Simulation summary

[PBEsol] In4Ga2Se5S, sheet, -0.75% biaxial strain in its plane (remark: doubtful): ionization potential = 6.0 eV
[PBE] Sc2Se2Te, sheet, -1.5% biaxial strain in its plane (remark: doubtful): ionization potential = 5.4 eV
[PBE] platinum diselenide, sheet, +3% biaxial strain in its plane: ionization potential = 5.7 eV
[HSE06] antimony triiodide, sheet: ionization potential = 6.8 eV
[r²SCAN+D3(BJ)] BiSbSe3, sheet (remark: doubtful): ionization potential = 5.9 eV
[PBEsol] arsenic triselenide, sheet: ionization potential = 5.2 eV
[LDA] SnBi2Te4, sheet, on the lattice of GeBi2Te4: ionization potential = 5.0 eV
[r2SCAN] Tl2Ga2SSe3, sheet (remark: doubtful): ionization potential = 6.6 eV
[PBEsol] germanium monosulfide, sheet, on the lattice of GeSe: ionization potential = 5.2 eV
[HSE06@PBE] Sb8Se6Te5S, sheet, +1% biaxial strain in its plane (remark: doubtful): ionization potential = 4.7 eV
[PBE] ZnSn3O4, sheet (remark: doubtful): ionization potential = 5.2 eV
[HSEsol] CrAsS4, sheet (remark: not the ground state): ionization potential = 6.8 eV
[PW91] ScBiSe2Te, sheet (remark: doubtful): ionization potential = 5.0 eV
[HSE06@PBE] WMoS4, sheet, +2% biaxial strain in its plane: ionization potential = 5.9 eV
[HSE06] W2S3Se, sheet, +1% uniaxial strain in its plane, at right angles to a shortest lattice vector (remark: doubtful): ionization potential = 5.7 eV
[rSCAN] MoSeTe, sheet, +1.5% uniaxial strain in its plane, at right angles to a shortest lattice vector (remark: doubtful): ionization potential = 5.8 eV
[HSE06@PBE] HfSO4, sheet (remark: doubtful: the step to a band edge, which was taken from another method's bands, may not hold here): ionization potential = 4.9 eV
[PBE] Al2SeS, sheet: ionization potential = 6.0 eV
[r2SCAN] KI, sheet: ionization potential = 6.1 eV
[optB86b-vdW] InGaSe2, sheet, +1.5% biaxial strain in its plane (remark: doubtful): ionization potential = 6.0 eV
[PBEsol] In2SbAsSe3Te3, sheet, on the lattice of Bi2SbAsSe3Te3: ionization potential = 5.5 eV
[r2SCAN] GeTaVS6, sheet: ionization potential = 5.6 eV
[HSE06] In2GaAlSe6, sheet, +1.5% biaxial strain in its plane: ionization potential = 6.0 eV
[LDA] indium monotelluride, sheet, on the lattice of InSe: ionization potential = 4.9 eV
[PBE+U] VSSe, sheet, -1% biaxial strain in its plane (remark: doubtful): ionization potential = 6.3 eV
[LDA] Hf3TiSSe7, sheet, +4% biaxial strain in its plane: ionization potential = 5.9 eV
[r2SCAN] lead(II) oxide, sheet, +1% uniaxial strain along a shortest lattice vector: ionization potential = 5.0 eV
[LDA] MgZnPI, sheet, +1% uniaxial strain in its plane, at right angles to a shortest lattice vector (remark: doubtful): ionization potential = 3.4 eV
[r2SCAN] In2SeS, sheet (remark: doubtful): ionization potential = 6.5 eV
[PW91] tungsten disulfide, sheet: ionization potential = 5.8 eV
[PBE] GeCrTe3, sheet: ionization potential = 4.8 eV
[PBE] HfTiS6, sheet (remark: doubtful): ionization potential = 5.7 eV